| compound | space group | case | theory | remark | result | expt. |
|---|---|---|---|---|---|---|
| Pt7AlGe2 | I4/mmm, no. 139 | - | r²SCAN-L | - | electronic DOS in a window of about ±0.4 eV centered on the Fermi energy 0.415 states/eV per atom | - |
| Sr4Cu3NiGe2Si2 | Fmm2, no. 42 | - | MACE-MPA-0 (machine-learned potential) | - | Debye temperature ΘD from the average sound velocity 266.1 K | - |
| γ-CuI | - | (110) slab, 12.6 Å film | HSE06 | - | ionization potential (IP) 5.6 eV | CuI (F-43m): ionisation energy = 5.2 eV |
| Lu2Si2O7 | P21/c, no. 14 | neutral He interstitial defect (He(i)), 44-atom cell, from the pure elements | HSE06 | - | formation energy 0.8 eV | - |
| B5N2P2As | I-4m2, no. 119 | Se substitutional on P (Se(P)), 10% Se | AM05 | - | computed HOMO-LUMO energy gap ΔEHL 0.000 eV | - |
| V4MoAl | P4/mmm, no. 123 | neutral vanadium on the Al site, 24-atom cell, from the pure elements | r²SCAN | - | formation energy 0.6 eV | - |
| Fe2Pt | I41/amd, no. 141 | (001) slab, 22.6 Å film | r²SCAN | - | magnetic moment per atom 2.2 Bohr magnetons per atom | - |
| Sc3Cu | Pnma, no. 62 | Li substitutional on Cu (Li(Cu)), 1 in 8 | HSE06 | - | ΔE_sub 1.2 eV | - |
| Ti2GaC | R3m | (11-20) surface, 4.6 Å film | HSE06 | doubtful: it includes the strain energy of another functional's geometry | surface energy 2.6 J/m^2 | - |
| ZrCr6P4 | P-6m2, no. 187 | neutral C interstitial defect (C(i)), 33-atom cell | PBEsol | - | electronic DOS in a window of about ±0.4 eV centered on the Fermi energy 0.919 states/eV per atom; electron spin polarization in an energy window around EF 11.50 %; total spin moment per cell 6.549 μB; maximum local spin moment 0.701 μB | - |
| Ca3Ag3AsSb2 | P-62m, no. 189 | - | PET-OMat-S (machine-learned potential) | - | frequency of the lowest Γ-point optical mode (negative values denote imaginary frequencies) 51.99 1/cm | - |
| In3PAs2 | Imm2, no. 44 | - | r²SCAN | - | mh* (harmonic average over directions) 0.077 m₀ | - |
| Sc5RhGa4 | P4/mmm, no. 123 | (110) slab, 7.0 Å film | HSE06 | - | electronic DOS in a window of about ±0.2 eV centered on the Fermi energy 0.628 states/eV per atom | - |
| Zr2ZnIn | I4/mmm, no. 139 | (100) slab, 8.7 Å film | PBEsol | - | computed band-gap energy 0.0 eV | - |
| Ba2CaGeTe4 | P2/m | - | PBEsol | - | mh* (harmonic average over directions) 0.417 m₀ | - |
| beta-PtO2 | Pnnm | (100) surface, 11.2 Å film | HISS | doubtful: it includes the strain energy of another functional's geometry | surface energy 2.5 J/m^2 | - |
| Co2NiAl5 | R-3m | - | PBEsol | - | bulk modulus B0 116 GPa | - |
| CdHg4Se2Te3 | I-4m2, no. 119 | (100) slab, 6.8 Å film | r²SCAN | - | electron affinity χ 4.5 eV | - |
| YNbO4 | P2/c, no. 13 | - | BEEF-vdW | - | conduction-band effective mass 1.97 m₀ | - |
| YbZnSn | P63mc, no. 186 | - | PBEsol | - | formation energy from the elements -0.6 eV atom⁻¹ | - |
| PtSnV2Se8 | C2/m, no. 12 | free-standing 2D crystal, 1 layer | PBEsol+DMFT | - | largest persistent d-electron local moment in the paramagnet 1.147 μB; largest equal-time local magnetic moment of any d shell 2.043 μB; mass enhancement m*/m 2.082 | - |
| UWB4 | Cmmm, no. 65 | - | vdW-DF-cx+SOC | - | electronic DOS in a window of about ±0.4 eV centered on the Fermi energy 0.803 states/eV per atom; maximum local spin moment 0.114 μB; largest magnitude of the atomic orbital moment μL 0.138 μB | - |
| RhGaSe3 | P21/m | sheet, 3 layers | HSE06+D3 | - | computed band-gap energy 1.6 eV | - |
| Bi5Se8 | F-43m, no. 216 | - | LDA | - | frequency of the lowest Γ-point optical mode (negative values denote imaginary frequencies) 26.81 1/cm | - |
| CaNiAgGe | P4/nmm, no. 129 | Si substitutional on Ge (Si(Ge)), 1 in 8 | HSE06 | - | electronic DOS in a window of about ±0.4 eV centered on the Fermi energy 0.416 states/eV per atom | - |
| BaIr2 | P4332, no. 212 | (001) slab, 8.4 Å film | LDA | - | electron work function 2.7 eV | - |
| MgTi | P4/nmm | (101) surface, 16.4 Å film | PBEsol | - | surface energy 1.4 J/m^2 | - |
| Cs2PbPdCl6 | Fm-3m | neutral Cl vacancy, 40-atom cell | HSE06 | - | electronic DOS in a window of about ±0.4 eV centered on the Fermi energy 0.293 states/eV per atom | - |
| ScBiRu2O6 | R3 | neutral O interstitial, 30-atom cell | PBEsol | doubtful: the average over energy may be far from the value at the Fermi level itself, and can even change the other way | electronic DOS in a window of about ±0.4 eV centered on the Fermi energy 0.555 states/eV per atom | - |
| K7NbAs4 | Pmn21 | - | LDA | doubtful: it includes the strain energy of another functional's geometry | formation energy from the elements -0.6 eV atom⁻¹ | - |
| SrZnGa | Imm2 | neutral Sr vacancy (16-fold site), 24-atom cell | HSE06 | - | electronic DOS in a window of about ±0.4 eV centered on the Fermi energy 0.320 states/eV per atom | - |
| CsKZnSn | Amm2, no. 38 | Ba substitutional on K (Ba(K)), 1 in 8 | r²SCAN | doubtful | ΔE_sub -0.2 eV | - |